Computed values

Formula, Functional, Remark, Result
Ni monomer on Ti(0001), PBEsol, the program warned about an electronic state, "adatom–Ti bond length (shortest) at the most stable site 2.35 Å; adatom height at the lowest-energy site, relative to the outermost atom of the clean surface 1.60 Å; Hirshfeld spin moment (absolute value) of the adsorbed atom at its global-minimum adsorption site 0.01 Bohr magnetons"
Au adatom on bare TiN(100), r2SCAN+rVV10, the program warned about an electronic state, "adatom–Ti bond length (shortest) at the lowest-barrier diffusion transition state 2.59 Å; Δz from the clean surface's topmost atom, at the saddle point of the hop with the lowest activation energy 2.41 Å; Bader charge at the saddle point of the lowest-barrier hop -0.61 e; magnitude of the adatom's Hirshfeld spin moment at the transition state of the lowest-barrier hop 0.00 Bohr magnetons"
a single Ru adatom on Mo(110) with Ti in a quarter of its top layer, r2SCAN+rVV10, the added element's arrangement is assumed, "adatom–Ti bond length (shortest) at the lowest-barrier diffusion transition state 2.26 Å; Δz from the clean surface's topmost atom, at the saddle point of the hop with the lowest activation energy 1.71 Å; Bader charge at the saddle point of the lowest-barrier hop -0.72 e; magnitude of the adatom's Hirshfeld spin moment at the transition state of the lowest-barrier hop 0.00 Bohr magnetons"